| crystal | symmetry | case | method | remark | result |
|---|---|---|---|---|---|
| LaNi₂In | Pmma, #51 | r2SCAN structure, axes b < a < c | LAK | - | G/A (ballistic) across (111) 0.446 ×10¹⁵ S/m² |
| pyridine adsorbed on a free monolayer of MoS2, with one top S in 16 missing | - | coverage 0.72 per nm², intact | r2SCAN+rVV10 | - | minimum nonbonded C(ads)···S(surf) distance 3.38 Å |
| gas-phase dissociation Ta(NtBu)(NEt2)⁻ → Ta(NEt2) + NtBu⁻ | - | - | ωB97M-V//ωB97X-D3(BJ) | not checked against measurements | dissociation energy D_0 6.24 eV |
| gaseous (cyclopentadienyl)indium (InCp) | - | C atom (bonded to H, 2 C and In; one of 5 alike), isolated molecule | PBEsol ΔSCF on r2SCAN+rVV10 geometries | its lab check passed, but lacked some of these elements | E_B(C 1s) (E_vac = 0, calibrated to one experimental line) 289.97 eV; C 1s XPS peak shift in binding energy, referenced to C with 4 bonded H neighbours in CH₄ vapour -0.87 eV |
| the aqueous cleavage of the Nb-O bond of NbO(OH)2-ONbO(OH)2 (a cluster model of Nb2O5) by HCl | - | 3 further explicit waters, etchant at 1 mol/L, its parts already together, a path on which the metal first binds the new group | ωB97M-V/SMD//B3LYP-D4 | this method missed its lab check; includes the metal's uptake of water; the metal may hold too few waters; forms with a further bridge, which can be much lower, were left out | free energy of the pre-reaction complex with respect to the isolated reactants at 25 °C -38.7 kJ mol⁻¹; Gibbs free energy change at 25 °C from the separated reactants to transition state 1 (Nb-Cl bond-forming step) -11.3 kJ mol⁻¹; ΔG(INT1) at 25 °C relative to separated reactants (scissile bond intact, incoming non-water ligand coordinated to the metal) -56.1 kJ mol⁻¹; Gibbs free energy of TS2 (2 H transfers) relative to the separated reactants at 25 °C -1.5 kJ mol⁻¹; relative Gibbs energy ΔG of INT2 (bond uncleaved, incoming non-water group bound to the metal, 25 °C, separated reactants as zero) -31.1 kJ mol⁻¹; ΔG(TS3, Nb–O cleavage) vs. separated reactants at 25 °C 2.8 kJ mol⁻¹ |
| Nb₄N₃ | I4/mmm, #139 | Ru replacing Nb (Ru_Nb), the lowest of the inequivalent sites | r²SCAN | - | Bader charge on Ru 0.24 e; local magnetic moment on Ru 0.0 μB; relaxation volume ΔV_rel -2.8 Å3; closest Ru-N contact 2.12 Å |
| Pbcn ZrO₂ (010) slab in vacuum (8 cation layers) | - | indexed on a 5.0 × 5.6 × 5.2 Å cell, bare | LDA on r2SCAN+rVV10 geometries | not checked against measurements | parent-crystal ΔE vs. bulk monoclinic (P21/c) 198.1 meV per cation |
| elementary step CH₂OH* → CH₂* + OH* on Si-terminated RhSi(011) in the MnP structure (b < a < c setting) | - | - | harmonic transition-state theory on r2SCAN+rVV10//rev-vdW-DF2 | the same calculation in rev-vdW-DF2 missed its lab check on barriers | log10(k_f/s⁻¹) at 200 °C 8.3; log10(k_f/s⁻¹) at 300 °C 9.0; log10(k_f/s⁻¹) at 400 °C 9.4; 300 °C reverse rate constant per site at unit coverages, log10(k/s⁻¹) -2.6 |
| Ru(0001)-(2×2) with 0.25 ML of O in hcp sites | - | surface Ru atom (bonded to 9 Ru, and to Si of the adsorbate; 1.2 Å below the adsorbate-free surface's top heavy atom) beside reacted Si(nPr)Cl3 (split into C3H7ClSi (on O and Ru) and 2 × Cl (on Ru)), coverage 0.99 per nm² | RPBE ΔSCF on r2SCAN+rVV10 geometries | its lab check passed, but had no case like this; other products may be lower | Fermi-referenced Ru 3d5/2 XPS binding energy calibrated to a single measured peak 279.68 eV; ΔE_B(Ru 3d5/2) relative to the substrate line -0.31 eV |
| the reaction CH2NH* → CHNH* + H* on Ni-terminated δ-Ni2Si(100) (axes b < a < c) | - | - | rev-vdW-DF2 | not checked against measurements | reaction energy at infinite separation of the adsorbed species 0.07 eV |
| rock-salt TiC | Fm-3m | r2SCAN structure | PBEsol | - | ρλ at constant λ 23.5 ×10⁻¹⁶ Ω m² |
| gas-phase dissociative ionization e⁻ + CoCp(PH3) → CoCp + PH3⁺ + 2 e⁻ | - | - | ωB97M-V//ωB97X-D3(BJ) | not checked against measurements | thermodynamic threshold (T = 0 K) 11.26 eV |
| reaction Ta(Cp)* → Ta(cyclo[CCHCHCHCH])* + H* on N-terminated ε-TaN(10-11) | - | - | harmonic transition-state theory on optB88-vdW//rev-vdW-DF2 | the same calculation in rev-vdW-DF2 missed its lab check on barriers | log10(k_f/s⁻¹) at 200 °C 6.4; log10(k_f/s⁻¹) at 300 °C 7.5; log10(k_f/s⁻¹) at 400 °C 8.3; 300 °C reverse rate constant per site at unit coverages, log10(k/s⁻¹) 4.1 |
| amorphous InZnO_x (In/Zn = 1/3) | - | Zn atom (bonded to 4 O; 3.12 Å from the defect) at an O vacancy holding one H (charge +1; as H on metal; the missing O was bonded to 2 In and 2 Zn; nearest metals In at 2.1 Å, Zn at 2.2 Å, In at 2.5 Å, Zn at 2.7 Å and Zn at 2.7 Å) | r²SCAN | such values missed their lab check; a learned potential made the glass; the sign means little, as η is near 1 | ⁶⁷Zn NQCC (C_Q) 19.3 MHz; η (EFG) 0.95 |
| cyclic CH₂CH₂CHCHCH adsorbed on Si-terminated Mo₅Si₃(110) | - | - | optB88-vdW//rev-vdW-DF2 | the same calculation in rev-vdW-DF2 missed its lab check | ΔE_form (ref. CH₄(g) and H₂(g)) 4.14 eV |
| Al | Fm3̄m, #225 | under a constant hydrostatic pressure of 8 GPa, in tension along [111], other stresses relaxed, stress and strain counted from the hydrostatic state | RPBE | past the first instability in r2SCAN | true axial stress σ_t under 35% tensile strain 18.0 GPa; true axial stress σ_t under 37.5% tensile strain 18.0 GPa; true axial stress σ_t under 40% tensile strain 18.0 GPa; true axial stress σ_t under 42.5% tensile strain 17.9 GPa; true axial stress σ_t under 45% tensile strain 17.7 GPa; true axial stress σ_t under 47.5% tensile strain 17.5 GPa |
| P42/nmc tetragonal ZrO₂, Ba on 3.12% of cation sites, compensating O vacancies on 1.56% of O sites | - | clamped to the polar phase's (111) plane at -3% biaxial strain, in its own lowest orientation, one quasi-random Zr31BaO63 cell | PBEsol | not checked against measurements; the tetragonal cell is distorted, and is tetragonal only on average | ε_∞ (mean) 5.33 |
| AlMe3 adsorbed on bare Ge(111), with adatoms and rest atoms (2×2) | - | coverage 0.60 per nm², intact | r2SCAN+rVV10 | this method missed its lab check; counts from the monomer, though the vapour can be largely dimers; at best metastable, as a reacted form is lower in r2SCAN+rVV10 | adsorption energy, defined as E(adsorbate/surface) − E(surface) − E(free adsorbate) -0.96 eV |
| Si-terminated TaSi₂(101̄2) with an adlayer of (CH₃)₃CN | - | 2.04 nm² cell | rev-vdW-DF2 | the surface itself rearranges; a forced packing, past saturation; may be far too high, as forms that rebuild the surface were set aside | work function at an adsorbate density of 4.9 nm⁻² 3.56 eV; mean atoms-in-molecules (Bader) net charge per adsorbate at 4.9 per square nanometre -1.34 e |
| polar o-phase (Pca21) HfO₂ (100) film with 6 layers of metal ions and vacuum on both sides | - | polar axis c, 1×2 cell, bare, doped with 2 La for Hf and 1 O vacancy per 51 Å² cell, dopants in the middle layers | r2SCAN+rVV10 | not checked against measurements; the doped film is only metastable | mean effective coordination number (ECoN) of La 6.0; average bond length around lanthanum 2.380 Å; ⟨q_Bader⟩ of La 2.11 e; La–La nearest-neighbour separation 3.46 Å; shortest La–V_O distance 2.03 Å; bond-vector change averaged over bonds far from the dopants 0.15 Å |
| TiBr₄ + (CH₃)₂NNH₂ → Ti(CH₃N(CH₃)NH)Br₃ + HBr (protonolysis, gas phase) | - | - | ωB97M-V//ωB97X-D3(BJ) | this method missed its lab check on activation energies | ΔH‡(298 K) relative to separated reactants on the singlet surface 1.9 kJ mol⁻¹ |
| amorphous SiO₂ with 4.1 OH/nm² | - | reaction O-[C3H9Si]* + HfCl4 → O-HfCl3* + [C3H9Si]Cl at a full inhibitor layer of (dimethylamino)trimethylsilane (bound by SiMe3(NMe2) + H* → SiC3H9* + C2H7N; 2.8 per nm²), less one molecule per cell,, 1.45 nm² cell | r2SCAN+rVV10 | one patch of a glass that a learned potential made; the slab has a lower form | TS bond length of the reacting Si–Cl pair 2.72 Å; TS bond length of the reacting Hf–O pair 2.15 Å; TS bond length of the reacting Si–O pair 2.20 Å; TS bond length of the reacting Hf–Cl pair 2.44 Å |
| bare Ru(0001) versus amorphous SiO2 with 4.1 OH per nm² | - | initial uptake of tricarbonyl(trimethylenemethane)ruthenium after the inhibitor 1,3-dimethylimidazol-2-ylidene (100 Pa; a layer with a one-molecule gap in each cell wherever it stays, which leaves SiO2 with none), precursor at 10 Pa | transition-state theory on r2SCAN+rVV10 (no better than guessing on published processes) | this method missed its lab check on sticking probabilities; first steps on ideal surfaces, not a film's selectivity; one patch of a glass that a learned potential made; the reference surface relaxed to a lower form; the slab has a lower form; this approach missed its lab check on selectivity; uptake on Ru(0001) is rough; uptake on SiO2 may be too high | log10 of the uptake rate ratio of Ru(0001) to SiO₂ at 150 °C 2.8 |
| ZnEt2 adsorbed on amorphous Al2O3 with 7.2 F per nm² | - | coverage 0.45 per nm², reacted: split into ZnC2H5 (on O) and C2H5 (on Al), 1 Zn-C bond opened | r2SCAN+rVV10 | not checked against measurements; one small patch, and a learned potential made the glass; the surface is metastable, as it has a lower form; other products may be lower | reactive adsorption energy relative to the gas-phase molecule (negative = exothermic) -1.70 eV |
| Si | - | H interstitial next to an O interstitial (Hᵢ–Oᵢ), charge 0, spin 1/2, about Cs symmetry, nucleus: Si with 1 O at 1.65 Å and 3 Si at 2.33 to 2.35 Å, 4.47 Å from the atom with the most spin | PBEsol on HSE06 geometries | this charge is never the stable one; probably depends on the cell's size; the isotropic part lacks core polarization | isotropic hyperfine interaction with the ²⁹Si nucleus -20.8 MHz; axial component b of the ²⁹Si hyperfine tensor (A∥ = a + 2b) -0.70 MHz |
| Mo(110) (clean surface) | - | ordered monolayer of the thiol C6H6S (R-SH → RS* + ½ H2, R = phenyl), 4.77 molecules per nm², 2 per cell | BEEF-vdW on rev-vdW-DF2 geometries | this kind of calculation missed its lab check; such changes were mostly too negative | overlayer-induced change in work function ΔW -1.58 eV |
| [VO(OH)₃] (solvent: water) | - | tetrahedral, singlet | B3LYP-D4/C-PCM with no outer waters | - | highest normal-mode frequency (harmonic) 3763 1/cm |
| β-Ga2O3 (C2/m) with Si on 8.33% of the Ga sites (3.2×10²¹ cm⁻³) | - | periodic array of neutral dopants, site beside 4 O, at the undoped r2SCAN lattice, no spin-orbit coupling | TASK on r2SCAN geometries | not checked against measurements | rms electron–impurity matrix element times supercell volume at momentum transfer 0.87 Å⁻¹, 1.74 eV from the band edge 9 eV Å³ |
| GeSi3 | P-4m2 | interstitial C, an ordered alloy | G₀W₀@r2SCAN + r2SCAN relaxation energies | a lower state may be missing; not converged with the cell's size; not checked against measurements | (0/+1) defect level above the top of the valence band 0.26 eV |
| dissociation of gas-phase VOBr₃⁺ into VBr₃⁺ and O | - | - | ωB97M-V//ωB97X-D3(BJ) | not checked against measurements; unsure, as CCSD(T) disagrees | dissociation energy D_0 3.73 eV |
| bare (110) face of tungsten | - | Mo(CO)6 adsorbed on a full inhibitor layer of aniline (bound by aniline → C6H6N* + ½ H2; 2.0 per nm²), less one molecule per cell,, 1.48 nm² cell, gas at 10 Pa | transition-state theory on rev-vdW-DF2//r2SCAN+rVV10 | not checked against measurements; the adsorbed molecule has taken so much charge that it has all but reacted; with estimated vibrations | log10 of the equilibrium fractional coverage of the molecular (non-dissociated) precursor state at 250 °C, ignoring its reactions 0.0 |
| SiBr₃ on tetragonal MoSi₂(112) with Si termination | - | - | optB88-vdW//rev-vdW-DF2 | the same calculation in rev-vdW-DF2 missed its lab check | formation energy relative to HBr(g), SiH₄(g) and H₂(g) -3.74 eV |